| Formula | Space group | Case | Method | Remark | Formation energy [eV/atom] |
|---|---|---|---|---|---|
| TiTaMoIr | F-43m | - | HSE06 | doubtful: it includes the strain energy of another functional's geometry | -0.7 |
| Au7Ag2 | P-31m, no. 162 | - | SevenNet-l3i5 (machine-learned potential) | - | 0.0 |
| AlMg2SbO6 | R3, no. 146 | - | SevenNet-l3i5+D3(BJ) (machine-learned potential) | - | -2.5 |
| Zr2NbCN2 | P-3m1, no. 164 | - | PET-OMat-S (machine-learned potential) | - | -1.3 |
| MgY2Ag | P4/mmm, no. 123 | - | PET-OMat-S (machine-learned potential) | - | -0.2 |
| Ag5Cu2Au | Pmm2, no. 25 | - | LDA | doubtful: it includes the strain energy of another functional's geometry | 0.0 |
| BaPb3Cu4Te8 | I4mm, no. 107 | - | PBEsol | - | -0.3 |
| La2Pd4Pt2Ga | C2/m | - | PBEsol | - | -0.9 |
| Ag2CdSnS2Se2 | P1 | - | r2SCAN | - | -0.4 |
| PtSbTe | P213, no. 198 | - | rMS-RPBEl | doubtful: it includes the strain energy of another functional's geometry | -0.4 |
| Ba4SrPbCa2Se6S2 | P1 | - | r²SCAN+rVV10 | doubtful: it includes the strain energy of another functional's geometry | -2.2 |
| Pt3S2Te2Se2 | - | 2D form | PET-MAD-S 1.6 (machine-learned potential) | - | -0.4 |
| MgY3N | R-3c, no. 167 | - | SevenNet-l3i5 (machine-learned potential) | doubtful | -0.8 |
| SrGa6 | P4/nbm, no. 125 | - | HSE06 | doubtful: it includes the strain energy of another functional's geometry | -0.3 |
| Sc2Pd3Sn2 | R3m, no. 160 | - | SOGGA | doubtful: it includes the strain energy of another functional's geometry | -0.9 |
| SnTiNb2S8 | Cm | - | rVV10 | - | -1.0 |